B1WC predicts that Ca3Y2MoO9 (P-3m1) has a theoretical band gap of 3.3 eV.